Computed values

DFT (PBEsol) predicts that a silicon-on-carbon substitution in orthorhombic Mo2C (Pbcn) (with 25% silicon) has a density of states within about 0.4 eV of the Fermi level of 0.609 states/eV per atom.

BEEF-vdW predicts that a neutral vacancy on the nitrogen sublattice (site 1 of 2) in tetragonal Zr5C2N3 (I4/mmm) (periodic cell with 50 atoms) has a density of states within about 0.4 eV of the Fermi level of 0.275 states/eV per atom.

DFT (PBEsol) gives tetragonal TaRu3Si2 (P4/mmm) a density of states within about 0.4 eV of the Fermi level of 0.506 states/eV per atom.

DFT (PBEsol) gives Hf2AuSi2 (P4/mbm) a density of states within about 0.4 eV of the Fermi level of 0.389 states/eV per atom.

hybrid DFT (HSE06) predicts that Ca substituting for Ba (next to 3 O) in Ba6IrO2 (C2/m) (1 in 18) has a density of states within about 0.4 eV of the Fermi level of 0.545 states/eV per atom.

r2SCAN+SOC predicts that a palladium-on-platinum substitution (site 1 of 2) in rhombohedral Pt4Cu3 (R3) (1/16 substitution) has a density of states within about 0.4 eV of the Fermi level of 0.743 states/eV per atom.

DFT (PBEsol) gives a tin-on-gallium substitution (14-fold site) in cubic ScRuGa3 (Pm-3m) (1/18 substitution) a density of states within about 0.4 eV of the Fermi level of 0.352 states/eV per atom.

r2SCAN+rVV10 predicts that a silver-on-copper substitution (site 2 of 4) in ζ-Cu10Sn3 (P6_3/m) (1/20 substitution) has a density of states within about 0.4 eV of the Fermi level of 0.212 states/eV per atom.